Ca6AuIn in C2/m / PBE / average of the 10 shortest interatomic distances from the In site 3.507 Å